r2SCAN+rVV10 gives rhombohedral KIn<sub>2</sub>Se<sub>2</sub> in R-3m a formation enthalpy of -0.74 eV atom⁻¹.
ensemble Monte Carlo (on r2SCAN's valleys corrected by HSE06) predicts that Mg2CdSe3 in Cc has a drop in electron drift velocity from its peak to its value at twice the peak field of 34 %, a peak electron drift velocity of 1.76 10⁷ cm/s, an E-field to attain 90% of max. electron velocity of 51 kV/cm, a Monte Carlo electron mobility along the field of 390 cm2/V·s, a field strength at which the electron drift velocity v<sub>d</sub> peaks of 66 kV/cm and a mean electron energy ⟨E⟩ (F = 100 kV/cm) of 0.819 eV.
r2SCAN+rVV10 gives a (111)-oriented surface of tetragonal In<sub>4</sub>As<sub>3</sub>S in I-42m a surface energy γ of 0.43 J m⁻².
Boltzmann equation in r2SCAN+rVV10 gives BiCu3Se4 in I-42m an off-diagonal fraction κ<sub>OD</sub>/κ<sub>L</sub> at 300 K (BTE, r2SCAN) of 4.71 % and a mean phonon Γ/ω (r2SCAN+vdW, 300 K) of 2.7 %.